Simulation summary

Compound & Space group & System & Functional & Remark & Substitution energy [eV] \\
\hline
WMoRhAl5 & P4/mmm & Zn substituting for Al (next to 6 Al, 2 Mo, 2 Rh and 2 W), 1 in 20 & r2SCAN+SOC & doubtful: it includes the strain energy of another functional's geometry & 0.7 \\
In2 N6 Sc3 Y1 & No. 156 & S_N defect (site 1 of 6), 1/24 substitution & HSE06 hybrid DFT & doubtful: it includes the strain energy of another functional's geometry & 0.9 \\
K1 Na2 O4 V1 & No. 121 & Cs_Na defect, 1/8 substitution & HSE06 hybrid DFT & - & 0.8 \\
Ni7 Sn1 & No. 187 & Au_Ni defect (site 1 of 3), 1/21 substitution & MS1 & doubtful: it includes the strain energy of another functional's geometry & -0.2 \\
Ag3In4Sn & P3m1 & Sb substituting for Sn, 1 in 4 & r2SCAN meta-GGA & doubtful: the cells may differ in a second way, such as a distortion that only some of them made, so their differences needn't come from the stated change & 0.0 \\
ZrS & P4/nmm & Na substituting for Zr, 1 in 16 & PET-OMAD-S (machine-learned potential) & - & 0.7 \\
SrPt3P & C2/m & Al substituting for Pt (12-fold site), 1 in 18 & r2SCAN meta-GGA & - & 0.1 \\
Hf1 Mo1 N4 Zr2 & No. 156 & C_N defect (next to 3 Hf and 3 Mo), 1/16 substitution & DFT (PBEsol) & - & 0.8 \\
Al1 In3 La2 & No. 69 & Zr_La defect (14-fold site), 1/12 substitution & DFT (PBEsol) & - & 1.3 \\
6R-TaSe2 & R3m & S substituting for Se (site 2 of 4), 1 in 16 & HSE06+D3(BJ) & - & -0.7 \\
Ir3 Mo1 Zr4 & No. 139 & Co_Ir defect (site 2 of 2), 1/12 substitution & r2SCAN meta-GGA & - & 1.1 \\
MgCu2SnSe4 & Pmn21 & Cd substituting for Cu, 1 in 8 & PET-OMAD-S (machine-learned potential) & - & -0.3 \\
Pt2 Se5 Ta2 Te3 & No. 156 & Br_Se defect (site 5 of 5), 1/20 substitution & HSE06+D3(BJ) & - & 0.4 \\
Ta1 Te4 & No. 15 & Mg_Ta defect, 1/6 substitution & WC & doubtful: it includes the strain energy of another functional's geometry & 0.2 \\
Y5Se5S2 & C2/m & P substituting for S, 1 in 6 & PET-OMat-S (machine-learned potential) & - & 1.5 \\
CuHg2InS4 & Pmn21 & Ni substituting for Cu, 1 in 4 & DFT (PBEsol) & - & 0.6 \\
Sr2MgAu4In3 & C222 & Cd substituting for Au (site 1 of 3), 1 in 12 & DFT (PBEsol) & - & 0.4 \\
Cu & No. 225 & Bi_Cu defect, 1/27 substitution & r2SCAN meta-GGA & doubtful & 2.0 \\
Fe5Ni4 & I4/mmm & Co substituting for Fe (next to 4 Fe and 8 Ni), 1 in 15 & DFT (PBEsol) & - & -0.1 \\
Cd1 Mg1 O6 Zn4 & No. 143 & Al_Zn defect (site 1 of 2), 1/12 substitution & DFT (PBEsol) & - & -3.1 \\
Al1 Hf5 Sn2 & No. 15 & Sc_Hf defect (15-fold site), 1/20 substitution & DFT (PBEsol) & - & -0.1 \\
Al5 As1 N4 & No. 8 & Sn_Al defect (next to 4 N), 1/15 substitution & PET-MAD-S 1.6 (machine-learned potential) & - & 4.2 \\
Ag5 Bi1 Sc6 & No. 12 & Lu_Sc defect (next to 6 Ag, 2 Bi and 6 Sc), 1/12 substitution & r2SCAN+SOC & doubtful: it includes the strain energy of another functional's geometry & 0.0 \\
Al4 Au4 Ba3 & No. 121 & Eu_Ba defect, 1/9 substitution & PET-OMat-S (machine-learned potential) & - & -0.2 \\